First-principles data

crystal; symmetry; system; functional; remark; result
HF2⁻-induced rupture of the Si–H bond of SiF3-H in aqueous media; -; 3 additional explicit water molecules, 1 M etchant, associative mechanism; r2SCAN-D4/SMD//B3LYP-D4; "this method missed its lab check; no saddle was found, so a constrained structure stands in for it; in ωB97M-V/SMD it lies below a neighboring minimum, so is no barrier from that side"; G(TS1) − G(separated reactants) for Si–F formation at 25 °C 26.3 kJ mol⁻¹
MeSO3H adsorbed on bare Ru(0001); -; undissociated, 0.99 molecules/nm²; r2SCAN+rVV10; "this method missed its lab check; at best metastable, as a reacted form is lower in r2SCAN+rVV10"; energy of adsorption, negative when adsorption is favorable -1.14 eV
Dy-substituted m-phase ZrO2 (P21/c) with a Dy cation fraction of 18.8% and a compensating O-vacancy fraction of 4.69%; -; fully relaxed Zr26Dy6O61 supercell, one special quasi-random structure; r2SCAN+rVV10; -; "mean net Bader charge of Dy 2.20 e; mean net Bader charge of Zr 2.67 e; mean net Bader charge of O -1.35 e"
outward migration of atomic oxygen at the aluminum-terminated (100) surface of RuAl; -; 1.4 O/nm², most stable site at 2.15–4.3 Å depth → most stable site at depth ≤ 2.15 Å; rev-vdW-DF2; not checked against measurements; "energy barrier for the entire pathway, neglecting zero-point vibrational energy 1.87 eV; ΔZPE‡ 0 eV; rate prefactor ν at 300 °C 5.1e+12 s⁻¹"
amorphous SiO2 with 4.1 OH per nm²; -; "reaction O-H* + MoCl5 → O-MoCl4* + HCl at a full inhibitor layer of bis(dimethylamino)dimethylsilane (bound by SiMe2(NMe2)2 + H* → SiC4H12N* + C2H7N; 2.1 per nm²), 1.45 nm² cell, gas at 10 Pa"; transition-state theory on r2SCAN+rVV10; "not checked against measurements; one patch of a glass that a learned potential made; the slab has a lower form; with estimated vibrations"; "Arrhenius Ea of the reaction from the adsorbed state at 400 °C 1.15 eV; log₁₀ of the Arrhenius prefactor for the surface reaction starting from the adsorbed state, in s⁻¹, at 400 °C 13.2; log10 of the first-order rate constant for reaction of the adsorbed species, in s⁻¹, at 400 °C 4.6; decadic logarithm of the reverse reaction rate constant, k in s⁻¹, at 400 °C 10.5; log10 of the reactive sticking probability at 400 °C -6.5"
an isolated pair of neutral Sr and Cs atoms; -; lowest electronic state found; scalar-relativistic r2SCAN; -; "HOMO level at 1.4 Å separation -3.30 eV; HOMO level at 1.5 Å separation -2.72 eV; HOMO level at 1.6 Å separation -2.60 eV; HOMO level at 1.8 Å separation -2.03 eV; HOMO level at 2 Å separation -2.10 eV; HOMO level at 2.2 Å separation -1.99 eV"
polar orthorhombic (Pca21) ZrO2 with Ca on 3.12% of the cation sites and compensating vacancies on 1.56% of the O sites; -; (111) film, +1% biaxial strain, Zr31CaO63 SQS cell, homogeneous polarization switching via Pbcm with O crossing the cation planes; DFT (LDA); not checked against measurements; "energy barrier for polarization reversal 140.7 meV per formula unit; total energy change on polarization reversal with the dopant configuration frozen -0.3 meV per formula unit; ferroelectric polarization Ps along c, half of the total reversal 2P_s 66.7 μC/cm²"
AlCl3 on the hydroxylated (0001) face of alpha-phase Al2O3 bearing 15.3 bridging OH nm⁻²; -; undissociated, 0.73 molecules/nm²; r2SCAN+rVV10; not checked against measurements; adsorption energy with respect to 1/2 Al2Cl6(g) -1.85 eV
gas-phase reaction e + V(OH)3 → OH⁺ + V(OH)2 + 2e; -; -; ωB97M-V//ωB97X-D3(BJ); not checked against measurements; reaction threshold energy from thermochemistry at 0 K 16.89 eV
the reaction PF2* → PF* + F* on Al/Ir-terminated IrAl(110); -; -; rev-vdW-DF2; "this method missed its lab check; the saddle has no imaginary mode on a rigid slab; an earlier saddle may be higher"; activation energy from the adsorbed reactant 0.30 eV
Rh(Me-amd) adsorbed on Rh(111); -; Me-amd: N,N'-dimethylacetamidinate; rev-vdW-DF2; -; "net adsorbate charge (Bader partitioning of the electron density) -0.09 e; adsorption-induced work function change at a coverage of one adsorbate per 1.01 nm² -1.66 eV; highest harmonic vibrational frequency of the adsorbate 3089 cm-1"
gas-phase ligand exchange WH2Cp2 + Zn(C2H5)2 → WH(C2H5)Cp2 + ZnH(C2H5); -; -; PW6B95-D3(BJ)//ωB97X-D3(BJ); not checked against measurements; heat of reaction ΔH at 298 K 41.1 kJ mol⁻¹
clean W(110) surface; -; "reaction HfCl4 → HfCl3* + Cl* at a full inhibitor layer of ethanol (bound by EtOH → C2H5O* + ½ H2; 6.7 per nm²), less one molecule per cell,, cell footprint 1.48 nm²"; rev-vdW-DF2//r2SCAN+rVV10; "not checked against measurements; the inhibitors move aside, over an unknown barrier; the reference layer relaxed to a lower form"; ΔE, separated reactants → adsorbed products -1.22 eV
clean Ir(111) surface; -; C atom (bonded to 2 C and N, and to Ir of the surface) of intact adsorbed aniline, coverage = 0.98/nm2; RPBE ΔSCF on r2SCAN+rVV10 geometries; not checked against measurements; core-level C 1s binding-energy shift (relative to C bonded to N and 2 C in gaseous aniline, after adding the adsorbate-free surface's work function) -0.10 eV
wurtzite GaN; P63mc; Zn on Ga's site next to interstitial H, charge 0, C3v symmetry, local vibrational mode: the highest of 3, mainly a stretch of N-H; DFT (r2SCAN); -; "harmonic frequency 3511 cm-1; harmonic wavenumber with deuterium substituted for the hydrogen atom of the defect 2554 cm-1; harmonic wavenumber after ¹⁴N → ¹⁵N isotope substitution at an N site 1.01 Å from the defect H atom 3504 cm-1"
amorphous Si3N4 with 4.3 NH2 and 4.3 NH per nm²; -; "H2O adsorbed on a full inhibitor layer of trichloro(propyl)silane (bound by Si(nPr)Cl3 + H* → SiC3H7Cl2* + HCl; 2.6 per nm²), 1.16 nm² cell, gas at 10 Pa"; transition-state theory on ωB97M-V//r2SCAN+rVV10; "r2SCAN+rVV10 missed its lab check on layers' densities and losses; one patch of a glass that a learned potential made; the slab has a lower form"; log10 of the equilibrium fractional coverage by the intact molecule at 250 °C, ignoring reactions -7.8
AlCl3 adsorbate on a (111) diamond face whose top carbon atoms each carry one hydrogen atom; -; undissociated, 1.14 molecules/nm²; HSE06-D3//r2SCAN+rVV10; not checked against measurements; adsorption energy with respect to 1/2 Al2Cl6(g) 0.17 eV
gas-phase reaction Ge(OEt)4 + H2S → Ge(OEt)3(SH) + EtOH; -; -; ωB97M-V//PBE0-D3(BJ); not checked against measurements; "heat of reaction at 298 K (ΔH, negative if exothermic) -0.5 kJ mol⁻¹; ΔrG (298 K, 1 bar) -12 kJ mol⁻¹; ΔrG (500 K, 1 bar) -21 kJ mol⁻¹; ΔrG (700 K, 1 bar) -31 kJ mol⁻¹"
gaseous Co(PF3)3; -; name: tris(trifluorophosphine)cobalt; ωB97X-D3(BJ); -; ZPE correction 0.866 eV
Ge(100)-(2×1):H, one H per surface dimer atom; -; reaction Ge-H* + HfCl4 → Ge-Cl* + HfHCl3 (ligand's swap with surface hydrogen), cell cross-section 1.28 nm² parallel to the surface; transition-state theory on rev-vdW-DF2//r2SCAN+rVV10; "not checked against measurements; the products lie above the transition state"; "log₁₀ of the rate of crossing the barrier from the gas, per free site, in s⁻¹, at p = 1 Torr and T = 100 °C -8.5; log₁₀ of the rate of crossing the barrier from the gas, per free site, in s⁻¹, at p = 1 Torr and T = 200 °C -6.5; log₁₀ of the rate of crossing the barrier from the gas, per free site, in s⁻¹, at p = 1 Torr and T = 300 °C -5.2; log₁₀ of the rate of crossing the barrier from the gas, per free site, in s⁻¹, at p = 1 Torr and T = 400 °C -4.3; log10(k/s⁻¹) from the adsorbed state at 100 °C -2.4; log10(k/s⁻¹) from the adsorbed state at 200 °C 0.7"
clean C54 TiSi2(001) surface; -; "F atom (bonded to N; one of 3 alike) of intact adsorbed NF3, coverage = 0.64/nm2"; r2SCAN ΔSCF on r2SCAN+rVV10 geometries; "not checked against measurements; the thin slab distorts; the surface is metastable, as it has a lower form; at best metastable, as a reacted form is lower"; "ΔBE(F 1s) vs. F bonded to N in NF3(g) (adsorbate-free surface work function Φ added) -4.29 eV; F 1s XPS shift due to initial-state effects, relative to N-bound F in NF3 vapor, after adding the work function of the surface without adsorbate 0.38 eV; final-state relaxation contribution to the F 1s chemical shift from fluorine bonded to nitrogen in the free NF3 molecule, vacuum-referenced by adding the adsorbate-free surface's work function -4.67 eV"
Si(100)-(2×1), with one H on each dimer atom; -; reaction Si-H* + Ru(PhEt)(Et-chd) → Si-Ru(Et-chd)(PhEt·H)* (Ru(PhEt)(Et-chd) = (1-ethyl-1,4-cyclohexadiene)(ethylbenzene)ruthenium), 1.18 nm² cell, gas at 10 Pa; transition-state theory on r2SCAN+rVV10; "this method missed its lab check on sticking probabilities; a higher saddle may lie on the way; a lower path may exist; crowded by its periodic images; the path runs on past a lower product; the product can fall back, so it assumes a further step that takes 1 s; with estimated vibrations"; "log10 of the site-normalized net reaction rate in s⁻¹ at 150 °C, with competing channels neglected -19.9; log10 of the site-normalized net reaction rate in s⁻¹ at 250 °C, with competing channels neglected -19.4; log10 of the site-normalized net reaction rate in s⁻¹ at 350 °C, with competing channels neglected -19.0; log10 of the site-normalized net reaction rate in s⁻¹ at 450 °C, with competing channels neglected -18.7"
clean Cu(111) surface; -; "reaction nPrCOOH → C4H7O2* + H* (by O-H scission; nPrCOOH = butanoic acid), cell footprint 0.88 nm²"; RPBE//r2SCAN+rVV10; not checked against measurements; annealed-surface reaction energy, separated reactants to adsorbed products 0.23 eV
a-InGaZnO4 obtained at a quenching rate of 3 K ps⁻¹; -; O atom (bonded to 2 Ga and 1 Zn at 1.83 to 2.04 Å), defect-free, melt-quenched sample 4; DFT (r2SCAN); "such values missed their lab check; a learned potential made the glass"; "¹⁷O QCC (C_Q) 4.56 MHz; η (EFG) 0.30"
ML GeS (structure type: SnS); -; relaxed from a polar initial structure; DFT (r2SCAN); not checked against measurements; "lattice parameter (armchair) 4.690 Å; lattice parameter in the zigzag direction 3.535 Å; vertical centre-to-centre distance between the highest and lowest atoms 2.60 Å; polar metal displacement (armchair direction) 0.739 Å; 2D polarization (in-plane) 557 pC/m; metal-ion effective charge averaged over its polar off-centering 3.9 e"
wurtzite AlN; P63mc; Cl on N's site, charge +1, spin 1/2, about Cs symmetry, nucleus: Al with 4 N at 1.85 to 1.92 Å, 4.84 Å from the atom with the most spin; DD-PBE0 on HSE06 geometries; -; "²⁷Al quadrupolar coupling constant 3.33 MHz; spin density integrated over the atom's Voronoi cell 0.010 electrons"
polar orthorhombic zirconia; -; Cr_Zr defect; DD-RSH-CAM; this method missed its lab check on levels; emission FWHM at 300 K for hole capture in charge state -2 0.79 eV
gaseous SnClI3; -; name: chlorotriiodotin; ωB97M-V without VV10//ωB97X-D3(BJ); not checked against measurements; mean static electronic polarizability ⟨α⟩ 23.9 Å³
gas-phase dissociative ionization e⁻ + LaCl3(SMe2) → LaCl2(SMe2)⁺ + Cl + 2 e⁻; -; -; B2GP-PLYP-D3(BJ)//ωB97X-D3(BJ); not checked against measurements; reaction threshold energy from thermochemistry at 0 K 10.66 eV
amorphous indium zinc oxide with an atomic In:Zn ratio of 1:1; -; "In atom (bonded to 6 O; 3.43 Å from the defect) at an O vacancy (charge 0; the missing O was bonded to 2 In and 2 Zn; nearest metals Zn at 1.6 Å, In at 2.0 Å, Zn at 2.1 Å, In at 2.3 Å and Zn at 3.4 Å)"; LAK on r2SCAN geometries; "such values missed their lab check, which had only other elements; a learned potential made the glass; it may ionize in a larger cell"; ¹¹⁵In quadrupolar coupling constant C_Q 190 MHz
amorphous oxide with a metal composition of In:Ga:Zn = 5:1:6; -; "Zn atom (neighbours O at 1.93, 1.98, 2.01, 2.22 and 2.37 Å; nearest metal Zn at 3.03 Å; 3.54 Å from the defect) at interstitial H (charge 0; as H on metal; nearest metals Zn at 1.6 Å, Zn at 1.8 Å, Zn at 2.4 Å, Zn at 3.2 Å and Zn at 3.3 Å)"; DFT (r2SCAN); "a learned potential made the glass; the structure isn't a minimum in HSE06; this form is never the stable one in HSE06"; "s-orbital spin population in the atom's PAW sphere -0.002 electrons; p component of the local spin magnetization in the PAW sphere -0.001 electrons; d spin density integrated over the atom's PAW sphere 0.010 electrons"
zinc-blende gallium arsenide; -; Na_Ga defect; hybrid DFT (HSE06); may be too deep; 300 K emission peak width (FWHM) for capture of a CBM electron by the -1 charge state 0.27 eV